Computed values

formula & space group & case & functional & remark & result \\
\hline
WPt$_{6}$Ag & P4/mmm, #123 & neutral W monovacancy (VW), supercell size: 32 atoms, reference: pure elements & DFT (PBEsol) & - & formation energy 2.03 eV \\
B$_{4}$CO$_{4}$ & I$\bar{4}$, #82 & - & MACE-MPA-0 (machine-learned potential) & - & volume 7.0 Å³ per atom \\
Ti$_{6}$CN$_{2}$(001) surface & P4$_{2}$/mnm, #136 & 13.7 Å thick & r2SCAN+D3(BJ)-ATM & - & electron work function 3.04 eV \\
Ca$_{3}$Au$_{2}$Zn$_{2}$Sb$_{4}$ & P$\bar{3}$m1, #164 & neutral Sb antisite on the Zn site (SbZn), supercell size: 44 atoms, reference: pure elements & r2SCAN+D3(BJ) & - & formation energy 1.64 eV \\
NaAlPb2O6 & R3 & Pd substituting for Na, 1 in 4 & PBEsol+SOC & doubtful: the moment doesn't fit the electron count, so bands are partly filled on this k-mesh & M$_{tot}$ per cell 1.592 μ_B; highest spin magnetic moment among all atomic sites 1.156 μ_B; magnitude of the largest atomic orbital magnetic moment 0.200 μ_B \\
Co4PdNi & P-6m2 & - & r2SCAN meta-GGA & - & elastic stiffness coefficient c$_{13}$ 124.3 GPa; elastic stiffness coefficient c$_{33}$ 387.1 GPa; elastic stiffness coefficient c$_{44}$ 83.22 GPa; highest spin magnetic moment among all atomic sites 1.976 μ_B; ν$_{VRH}$ 0.298; polycrystalline longitudinal elastic wave velocity v$_{l}$ 5.990 km/s \\
Fe$_{2}$Co$_{2}$Ni$_{5}$Au$_{3}$ & Cm, #8 & - & DFT (PBEsol) & - & formation energy from the elements 0.07 eV atom⁻¹ \\
VTiCN & R3m & - & PBEsol+DMFT & - & largest lasting magnetic moment of any d shell in the paramagnetic regime 0.252 μ_B; largest instantaneous d-electron local moment 1.773 μ_B \\
ScHfIr$_{2}$(100) surface & I4/mmm, #139 & 6.6 Å thick & DFT (PBEsol) & - & specific surface energy 2.02 J m⁻² \\
YNiSiN(100) surface & P4/nmm, #129 & 7.2 Å thick & r2SCAN meta-GGA & - & specific surface energy 1.83 J m⁻² \\
Cd$_{4}$Hg$_{2}$Se$_{3}$Te$_{3}$ & P3m1, #156 & Sb-on-Hg substitution (SbHg) (next to 1 Se and 3 Te), on 1 of 6 sublattice sites & OFR2 & doubtful: it includes the strain energy of another functional's geometry & substitutional energy 1.62 eV \\
K$_{2}$SrSnBr$_{6}$ & R3, #146 & neutral Br monovacancy (VBr) (site 1 of 2), periodic cell with 30 atoms & DFT (PBEsol) & - & M$_{tot}$ per cell 1 μ_B; highest spin magnetic moment among all atomic sites 0.326 μ_B \\
SrVZnF$_{6}$(11$\bar{2}$0) surface & P312, #149 & 8.1 Å thick & r2SCAN+rVV10 & doubtful: it includes the strain energy of another functional's geometry & specific surface energy 0.80 J m⁻² \\
MgTaGe & - & slab cut parallel to the (001) plane, around 14 Å in thickness, indices relative to the ordered structure's axes, outermost Mg exchanged for In & DFT (PBEsol) & - & mean nearest-neighbor separation 2.754 Å; separation of the outermost nuclei along the surface normal 11.72 Å; separation between a replacement atom and the closest atom in the rest of the thin film 2.818 Å \\
SrPdP & P63/mmc & (11-20) surface, 4.1 Å film & r2SCAN meta-GGA & doubtful & D(E) averaged from about 0.2 eV below to about 0.2 eV above E$_{F}$ 0.686 states/eV per atom \\
Nb$_{8}$N & P4$_{2}$/mnm, #136 & W-on-Nb substitution (WNb) (14-fold site), on 1 of 32 sublattice sites & OFR2 & - & D(E) averaged from about 0.4 eV below to about 0.4 eV above E$_{F}$ 0.863 states/eV per atom \\